formula	system	theory	remark	result
α-cristobalite SiO2 (101) with silanol number αOH = 4.9 nm⁻² (single silanols)	C atom (in C7H9Ru; bonded to 3 C and Ru) of the adsorbed product of the step O-H* + Ru(EtCp)(dmpd) → O-Ru(EtCp)* + Hdmpd (dmpd = 2,4-dimethylpentadienyl), at a coverage of 0.61/nm²	HSE06 ΔSCF on r²SCAN+rVV10 geometries	not checked against measurements; the product may have lower forms	core-level C 1s binding-energy shift (relative to C bonded to 3 C and Ru in gaseous Ru(EtCp)(dmpd), 1.42, 1.43, 1.50 and 2.23 Å from its heavy neighbours) 0.52 eV
amorphous HfO2 with 6.7 OH groups/nm²	C atom (bonded to 3 H and C; one of 4 alike) of intact adsorbed Si(OEt)4, at a coverage of 0.84/nm²	PBEsol ΔSCF on r²SCAN+rVV10 geometries	not checked against measurements; one small patch, and a learned potential made the glass; a bond of the surface opens	core-level C 1s binding-energy shift (relative to C bonded to 3 H and C in gaseous Si(OEt)4) -0.81 eV